Al2AsSb (P-4m2), +3% biaxial strain in the (001) plane, other dimensions held / revPBE / conduction-band effective mass: 0.07 m₀
double perovskite cesium sodium yttrium chloride, at 0.5 gigapascals / PBEsol / conduction-band effective mass: 1.25 m₀